r2SCAN with HSE06's shift run on amorphous hafnium lanthanum tellurium oxide (La/(Hf+La+Te) = 0.25, Te/(Hf+La+Te) = 0.25) (remark: a learned potential made the glass) finished: calculated Tauc optical gap = 4.01 eV, index of refraction at 633 nm = 2.060
r2SCAN with HSE06's shift run on amorphous Si92Ba8 oxynitride with 34% N (remark: a learned potential made the glass) finished: calculated Tauc optical gap = 5.36 eV, index of refraction at 633 nm = 1.667
r2SCAN with HSE06's shift run on amorphous AlSiON (24.3 at.% Al, 16.2 at.% Si, 41.1 at.% O and 18.5 at.% N) (remark: a learned potential made the glass) finished: calculated Tauc optical gap = 5.31 eV, index of refraction at 633 nm = 1.770
r2SCAN with HSE06's shift run on amorphous hafnium zinc tantalum oxide (Zn/(Hf+Zn+Ta) = 0.37, Ta/(Hf+Zn+Ta) = 0.26) (remark: a learned potential made the glass) finished: calculated Tauc optical gap = 4.78 eV, index of refraction at 633 nm = 2.083
r2SCAN+rVV10 run on amorphous Si0.11B0.507N0.384:H (27 at.% H, density 1.893 g/cm³) (remark: a learned potential made the glass) finished: Young's modulus (Y) = 106 GPa, average bond distance = 1.607 Å, per-atom formation energy = -0.558 eV atom⁻¹, pressure = 1.8 GPa
DFT (r2SCAN) run on amorphous hafnium zirconium silicon oxide (Hf0.51Zr0.29Si0.2O2) (remark: a learned potential made the glass) finished: static dielectric constant = 15.4
r2SCAN+rVV10 run on amorphous bismuth zirconium niobium oxide (Zr/(Bi+Zr+Nb) = 0.36, Nb/(Bi+Zr+Nb) = 0.06) (remark: a learned potential made the glass) finished: ρ = 7.221 g/cm^3, Young's modulus (Y) = 63.9 GPa, average coordination number of the cations = 5.58, average bond distance = 2.204 Å, per-atom formation energy = -2.34 eV atom⁻¹
hybrid DFT (HSE06) run on amorphous AlSiON (20.8 at.% Al, 20 at.% Si, 35.6 at.% O and 23.7 at.% N) (remark: a learned potential made the glass) finished: calculated band gap including tail states = 4.02 eV
DFT (r2SCAN) run on amorphous Ca40Si38Al22 oxide (remark: a learned potential made the glass) finished: static dielectric constant = 8.36
r2SCAN+rVV10 run on amorphous aluminum silicon oxide (Si/(Al+Si) = 0.18) (remark: a learned potential made the glass) finished: ρ = 3.046 g/cm^3, Young's modulus (Y) = 136 GPa, average coordination number of the cations = 4.51, average bond distance = 1.784 Å, per-atom formation energy = -3.15 eV atom⁻¹
r2SCAN with HSE06's shift run on amorphous Ge–Sb–Se (31 at.% Ge, 12 at.% Sb and 57 at.% Se) (remark: a learned potential made the glass; this method failed a lab check: Tauc gap, between like materials) finished: calculated Tauc optical gap = 1.19 eV
r2SCAN+rVV10 run on amorphous Ge–As–Se (37 at.% Ge, 21 at.% As and 42 at.% Se) (remark: a learned potential made the glass) finished: ρ = 4.667 g/cm^3, Young's modulus (Y) = 28.4 GPa, mean coordination number = 2.95, average bond distance = 2.441 Å, per-atom formation energy = -0.0812 eV atom⁻¹
r2SCAN with HSE06's shift run on amorphous Al54Sr46 oxynitride with 21% N (remark: a learned potential made the glass) finished: calculated Tauc optical gap = 3.80 eV, index of refraction at 633 nm = 1.813
DFT (r2SCAN) run on amorphous Co–Nb–B (74 at.% Co, 11 at.% Nb and 15 at.% B) (remark: a learned potential made the glass) finished: ρ = 8.536 g/cm^3, mean coordination number = 12.2, average bond distance = 2.482 Å, per-atom formation energy = 0.0219 eV atom⁻¹
DFT (r2SCAN) run on Hf-La-Zr-O-N glass (cation ratio Hf:La:Zr = 40:36:24, N/(N+O) = 0.5) (remark: a learned potential made the glass) finished: static dielectric constant = 26.5
r2SCAN+rVV10 run on amorphous Ga–Ge–Se (14 at.% Ga, 38 at.% Ge and 48 at.% Se) (remark: a learned potential made the glass) finished: ρ = 4.818 g/cm^3, Young's modulus (Y) = 35.2 GPa, mean coordination number = 3.20, average bond distance = 2.497 Å, per-atom formation energy = -0.235 eV atom⁻¹
r2SCAN with HSE06's shift run on amorphous Ge–Si–Se–S (15 at.% Ge, 19 at.% Si, 54 at.% Se and 12 at.% S) (remark: a learned potential made the glass; this method failed a lab check: Tauc gap, between like materials) finished: calculated Tauc optical gap = 1.85 eV
r2SCAN with HSE06's shift run on amorphous yttrium niobium zirconium oxide (Nb/(Y+Nb+Zr) = 0.29, Zr/(Y+Nb+Zr) = 0.26) (remark: a learned potential made the glass) finished: calculated Tauc optical gap = 4.54 eV, index of refraction at 633 nm = 2.122
r2SCAN with HSE06's shift run on amorphous germanium zirconium zinc bismuth oxide (Zr/(Ge+Zr+Zn+Bi) = 0.21, Zn/(Ge+Zr+Zn+Bi) = 0.09, Bi/(Ge+Zr+Zn+Bi) = 0.06) (remark: a learned potential made the glass) finished: calculated Tauc optical gap = 4.69 eV, index of refraction at 633 nm = 1.849
r2SCAN+rVV10 run on amorphous hafnium tantalum oxide (Ta/(Hf+Ta) = 0.33) (remark: a learned potential made the glass) finished: ρ = 9.058 g/cm^3, Young's modulus (Y) = 141 GPa, average coordination number of the cations = 6.34, average bond distance = 2.076 Å, per-atom formation energy = -3.48 eV atom⁻¹
r2SCAN+rVV10 run on amorphous Sb11Ge10Se67Te12 (remark: a learned potential made the glass) finished: ρ = 4.727 g/cm^3, Young's modulus (Y) = 16.0 GPa, mean coordination number = 2.35, average bond distance = 2.497 Å, per-atom formation energy = -0.0747 eV atom⁻¹
r2SCAN with HSE06's shift run on amorphous indium tin aluminum oxide (Sn/(In+Sn+Al) = 0.32, Al/(In+Sn+Al) = 0.23) (remark: a learned potential made the glass) finished: index of refraction at 633 nm = 2.008
r2SCAN+rVV10 run on amorphous hafnium aluminum silicon oxide (Al/(Hf+Al+Si) = 0.31, Si/(Hf+Al+Si) = 0.22) (remark: a learned potential made the glass) finished: ρ = 6.223 g/cm^3, Young's modulus (Y) = 122 GPa, average coordination number of the cations = 5.25, average bond distance = 1.947 Å, per-atom formation energy = -3.39 eV atom⁻¹
r2SCAN+rVV10 run on amorphous tin gallium zinc oxide (Ga/(Sn+Ga+Zn) = 0.32, Zn/(Sn+Ga+Zn) = 0.29) (remark: a learned potential made the glass) finished: ρ = 6.037 g/cm^3, Young's modulus (Y) = 110 GPa, average coordination number of the cations = 5.08, average bond distance = 1.996 Å, per-atom formation energy = -1.79 eV atom⁻¹
r2SCAN with HSE06's shift run on amorphous Ga–Ge–Te–Se (6 at.% Ga, 11 at.% Ge, 66 at.% Te and 17 at.% Se) (remark: a learned potential made the glass; this method failed a lab check: Tauc gap, between like materials) finished: calculated Tauc optical gap = 0.745 eV
DFT (r2SCAN) run on amorphous tin zinc germanium oxide (Zn/(Sn+Zn+Ge) = 0.13, Ge/(Sn+Zn+Ge) = 0.11) (remark: a learned potential made the glass) finished: static dielectric constant = 13.9
r2SCAN+rVV10 run on amorphous LaAlSiON (28.6 at.% La, 8 at.% Al, 3.6 at.% Si, 55 at.% O and 4.8 at.% N) (remark: a learned potential made the glass) finished: ρ = 5.596 g/cm^3, Young's modulus (Y) = 90.7 GPa, average coordination number of the cations = 5.98, average bond distance = 2.350 Å, per-atom formation energy = -3.39 eV atom⁻¹
r2SCAN+rVV10 run on amorphous hafnium titanium silicon oxide (Hf0.71Ti0.24Si0.05O2) (remark: a learned potential made the glass) finished: ρ = 7.775 g/cm^3, Young's modulus (Y) = 133 GPa, average coordination number of the cations = 6.03, average bond distance = 2.051 Å, per-atom formation energy = -3.58 eV atom⁻¹
r2SCAN with HSE06's shift run on amorphous aluminum lanthanum strontium oxide (La/(Al+La+Sr) = 0.12, Sr/(Al+La+Sr) = 0.1) (remark: a learned potential made the glass) finished: index of refraction at 633 nm = 1.725
r2SCAN with HSE06's shift run on amorphous hafnium lanthanum zirconium oxide (La/(Hf+La+Zr) = 0.37, Zr/(Hf+La+Zr) = 0.06) (remark: a learned potential made the glass) finished: calculated Tauc optical gap = 5.39 eV, index of refraction at 633 nm = 2.071
DFT (r2SCAN) run on amorphous tin tungsten germanium oxide (W/(Sn+W+Ge) = 0.2, Ge/(Sn+W+Ge) = 0.09) (remark: a learned potential made the glass) finished: static dielectric constant = 13.7
r2SCAN with HSE06's shift run on amorphous Ge30S41Se29 (remark: a learned potential made the glass) finished: index of refraction at 1550 nm = 2.181